Calculated properties

Within r2SCAN+U, spinel Li2MnCl4 is found to have a maximum atomic magnetic moment μ_max of 4.37 Bohr magnetons, a μ_0M_s of 0.00 T and a lowest energy among non-FM spin configurations, referenced to FM of -1 meV per magnetic atom.

TlCu2GaSe4 in I-42m, tetragonal was studied in HSE06, where its calculated Eg (direct) equals 0.28 eV and its ρ_calc equals 6.24 g/cm^3.

Within r2SCAN, Dy2Ga7Ge5 in P1, triclinic (remark: 4f moments left out) is found to have a net magnetic moment μ of 0.00 μB/atom.

Cu(OH)F in P21/c, monoclinic was studied in PBEsol, where its largest hopping integral in the frontier d bands equals 0.134 eV, its energy spread of the frontier d-orbital levels equals 0.00 eV, its bandwidth W of the frontier d band equals 0.97 eV and its electronic dimensionality from the connectivity of the dominant hopping integrals equals 2.

Cs3K2NaSb2 in Pmc21, orthorhombic was studied in PBE, where its volume equals 48.1 Å^3/atom.

Within r2SCAN, CuN2I in Pmn21, orthorhombic is found to have a first-step gravimetric O2 capacity of 1.5 %.

Within PBEsol, harmonic, Ni2V2O7 in P-31m, trigonal is found to have a lowest Γ-point optical phonon frequency (PBEsol, negative if imaginary) of 171 cm-1, a PBEsol wavenumber of the highest mode at q = 0 with no LO-TO correction of 841 cm-1, a lowest phonon frequency at cell-doubling q-points (PBEsol, negative if imaginary) of 44 cm-1, a largest imaginary phonon frequency from PBEsol (shown as negative, 0 if none) of 0 cm-1, a PBEsol highest phonon frequency ω_max of 995 cm-1 and an average phonon frequency (PBEsol) of 390 cm-1.

WCrReP in I-42m was studied in r2SCAN, where its volume equals 13.6 Å^3/atom.

Li3CaF5 in Immm, orthorhombic was studied in r2SCAN, where its ΔHf equals -3.47 eV per atom.

Within r2SCAN, arsenopyrite-type RuSbTe is found to have a calculated VBM–CBM gap of 0.69 eV. In the lab, it shows a band gap of 0.5 eV.

NaAuCO3 in P63/mcm, hexagonal was studied in DD-r2SCANH with spin-orbit coupling, where its calculated VBM–CBM gap equals 4.22 eV.

Within PBE, K3VSe4 in Cmc21, orthorhombic (spin-unpolarized) is found to have a ρ_calc of 3.07 g/cm^3 and a cohesive energy per atom of 3.36 eV per atom.